Calculated properties

Formula, Symmetry, System, Method, Result
tetragonal In2SnTe4, I-4, free carriers (electrons), HSE06 + spin-orbit coupling, "S (900 K, doping 1e+18 cm⁻³) -184 μV/K; S (900 K, doping 1e+19 cm⁻³) -308 μV/K; S (900 K, doping 1e+20 cm⁻³) -167 μV/K; S (900 K, doping 1e+21 cm⁻³) -108 μV/K"
cubic ordered Ga0.75Al0.25N, P-43m, T = 600 K, r²SCAN, phonon thermal conductivity (κ_ph) 51 W/m·K; lattice thermal conductivity κ_pure of isotopically pure material 53 W/m·K; κ_L at 100 nm grain size 23 W/m·K; lattice thermal diffusivity (D_lat) 15 mm²/s; isochoric heat capacity Cv 3.32 MJ/(m³ K); heat-capacity-weighted anharmonic phonon linewidth as a percentage of frequency 0.85